* aqueous-phase reaction between H₂O and SiF₂(OH)(SiH₃) forming SiF₂(OH)₂ and SiH₄, undissociated species, c = 1 mol/L, pure H2O as implicit solvent only: ωB97M-V/SMD//B3LYP-D4 (remark: checked against only a few measurements) reaction free energy at 25 °C -124.3 kJ/mol, electronic reaction energy ΔE -110.1 kJ/mol
* aqueous reaction HF + Si(OH)2(NHSiH3)(OP(O)(OH)2) → SiH3(NH2) + SiF(OH)2(OP(O)(OH)2), undissociated species, c = 1 mol/L, pure H2O as implicit solvent only: DLPNO-CCSD(T)/CBS//B3LYP-D4 plus ωB97M-V/SMD solvation (remark: checked against only a few measurements; the continuum hydrates HF too weakly) reaction free energy at 25 °C -63.2 kJ/mol
* aqueous-phase reaction between H₂O and Si(OH)₃(CH₂OH) forming CH₃OH and Si(OH)₄, undissociated species, c = 1 mol/L, pure H2O as implicit solvent only: DLPNO-CCSD(T)/CBS//B3LYP-D4 plus ωB97M-V/SMD solvation (remark: checked against only a few measurements) reaction free energy at 25 °C -119.9 kJ/mol
* aqueous-phase reaction between HF and Si(NH₂)₄ forming NH₃ and SiF(NH₂)₃, undissociated species, c = 1 mol/L, pure H2O as implicit solvent only: DLPNO-CCSD(T)/CBS//B3LYP-D4 plus ωB97M-V/SMD solvation (remark: checked against only a few measurements; the continuum hydrates HF too weakly) reaction free energy at 25 °C -95.3 kJ/mol
* aqueous-phase reaction between NH₃ and SiH(OSiH₃)₃ forming Si(NH₂)(OSiH₃)₃ and H₂, undissociated species, c = 1 mol/L, pure H2O as implicit solvent only: ωB97M-V/C-PCM//B3LYP-D4 (remark: checked against only a few measurements) reaction free energy at 25 °C -42.7 kJ/mol
* aqueous-phase reaction between Si(CH₃)(OSiH₃)₃ and HCl forming SiCl(CH₃)(OSiH₃)₂ and SiH₃(OH), undissociated species, c = 1 mol/L, pure H2O as implicit solvent only: r2SCAN-D4/SMD//B3LYP-D4 (remark: checked against only a few measurements) reaction free energy at 25 °C 8.6 kJ/mol
* aqueous H₂O₂ + Sn(OH)₃(OSi(OH)₃) reaction that gives Sn(OH)₃(OOH) + Si(OH)₄, undissociated species, c = 1 mol/L, pure H2O as implicit solvent only: DLPNO-CCSD(T)/CBS//B3LYP-D4 plus ωB97M-V/SMD solvation (remark: checked against only a few measurements) reaction free energy at 25 °C 15.1 kJ/mol
* the aqueous reaction H2O2 + Sc(OH)2(OSc(OH)2(H2O))(H2O) → Sc(OH)2(OOH)(H2O) + Sc(OH)3(H2O), undissociated molecules at 1 mol/L in pure water, no explicit solvent: ωB97M-V/C-PCM//B3LYP-D4 (remark: checked against only a few measurements) reaction free energy at 25 °C 26.6 kJ/mol